DFT results

single Mo adatom on W(110) with 0.25 ML Sn substituted into the top layer by r²SCAN+rVV10 (remark: the added element's arrangement is assumed) -> nearest-neighbor W distance at the lowest-energy site 2.47 Å, h_ad at the global-minimum site (zero at the clean surface's outermost atom) 1.23 Å, QTAIM (Bader) charge at the minimum-energy site -0.08 e, Hirshfeld spin moment (absolute value) of the adsorbed atom at its global-minimum adsorption site 0.00 μB
one Nb atom on free-standing monolayer 1H-MoS2 with one S vacancy in the upper face, where it lands from below by r²SCAN+rVV10 (remark: this method missed its lab check) -> Δz from the sheet mid-plane (positive upward) -2.97 Å
the second intermediate in the aqueous cleavage of the Si-N bond of Si(NHSiH3)2F-NHSiH3 (a cluster model of silicon nitride) by F⁻ with NH4⁺, 3 further explicit waters, etchant at 1 mol/L, its parts already together, associative path; at this point: adduct by ωB97M-V/SMD//B3LYP-D4 -> Si–N(leaving group) Wiberg bond index 0.52, partial charge on the central Si from IAO population analysis 1.83 e, IAO partial charge of the leaving nitrogen atom -0.95 e
amorphous Si₃N₄ slab bearing 4.3 NH₂ and 4.3 NH per square nanometer of surface, etch step (*N)3Si(NH2) + HF(g) + H2O(g) → (*N)2SiF(NH2) + *NH + H2O(g) (HF breaking the Si-N back bond, with H2O as the proton's relay), surface Si with pre-reaction bonds to N of 1.73, 1.73, 1.79 and 1.79 Å, of which the 1.79 Å one breaks, lateral cell area 1.16 nm² by rev-vdW-DF2//r²SCAN+rVV10 (remark: r2SCAN+rVV10 missed its lab check on barriers; a higher saddle may lie on the way; a lower path may exist; its edge-sharing tetrahedra may be unusually reactive; one patch of a glass that a learned potential made; one site of one small amorphous model; the surface is metastable, as it has a lower form) -> forward barrier from the adsorbed state 1.25 eV, ΔE‡ measured from the separated reactants -0.43 eV, E(TS) − E(adsorbed products) 0.51 eV
clean C54-TiSi₂(001), tricarbonyl(trimethylenemethane)ruthenium adsorbed on a full inhibitor layer of butylphosphonic acid (bound by BuPO3H2 → PC4H10O3* + H*; 3.8 per nm²), less one molecule per cell,, 1.57 nm² supercell, gas pressure 10 Pa by transition-state theory on optB88-vdW//r²SCAN+rVV10 (remark: not checked against measurements; the slab has a lower form; with estimated vibrations) -> log10 of the fractional coverage of physisorbed or chemisorbed intact molecules in equilibrium with the gas at 250 °C, not counting reactions -5.8
two-atom system of uncharged Cl and Ag in free space, lowest-energy state found, zero impact parameter, as a function of c.m. collision energy by scalar-relativistic CCSD(T) (remark: not checked against measurements) -> distance of closest approach r_0 at E = 1000 eV 0.567 Å, distance of closest approach r_0 at E = 3000 eV 0.3863 Å
alpha-quartz silicon dioxide [P3₂21], Al substituting for Si (AlSi) by DD-RSH-CAM -> nearest-neighbour distance d_NN of Al (neighbour: O), charge -1 1.71 Å, off-center displacement of Al (charge state -1) 0.07 Å
Ru_4/h-BN monolayer, unreacted on the surface by HSE06+D3(BJ)//r²SCAN+rVV10 (remark: the same calculation in r2SCAN+rVV10 missed its lab check; the program warned about an electronic state) -> energy of the heaped or upright form less the flat-lying form -0.46 eV